Q: What does DD-PBE0 give for a hole-induced peroxide defect (self-trapped holes, net charge +2) in amorphous In-Ga-Zn oxide of atomic ratio In:Ga:Zn = 2:1:1 (on atoms within a few Å of an O site at the top of the valence band, originally bonded to Zn at 1.92 Å, Zn at 1.98 Å, Zn at 2.09 Å, In at 2.13 Å) (remark: a learned potential made the glass; not checked against measurements, and a related check on crystals missed; one site in one model)?
A: The charge-state transition level (0/+2) under the CBM is 1.89 eV and the charge-state transition level (0/+2) referenced to the VBM is 1.43 eV.

Q: What does r2SCAN meta-GGA give for nitrogen substituting for oxygen in amorphous InGaZnO$_4$ generated with a cooling rate of 270 K/ps (mean over sites) (remark: a learned potential made the glass; not checked against measurements, and a related check on crystals missed; the RPA puts such levels lower in energy)?
A: The charge-state transition level (-1/+1) under the CBM is 0.67 eV.